Calculated properties

amorphous InGaZnO4, H atom (of a hydroxyl; nearest O at 0.980 and 1.90 Å; its O has Ga at 1.89 Å (which has 4 O), Zn at 2.14 Å (4 O), Zn at 2.43 Å (4 O)) at interstitial H (charge -1; as a hydroxyl; nearest metals Ga at 2.3 Å, Ga at 2.4 Å, Ga at 2.7 Å, Zn at 2.7 Å and Zn at 2.7 Å); LAK on r2SCAN geometries (remark: such values missed their lab check, which had only other elements; a learned potential made the glass; the structure isn't a minimum in HSE06; it may ionize in a larger cell; metals trap two of the electrons, and in HSE06 such forms are almost never as stable as charge +1; includes a lasting rearrangement of the glass); nuclear quadrupole coupling constant C_Q of ²H: 0.250 MHz; asymmetry parameter η of the electric field gradient tensor: 0.08